According to r2SCAN+rVV10, trigonal NbMoSe₃S (#156) has a density of states within about 0.4 eV of the Fermi level of 0.397 states/eV per atom.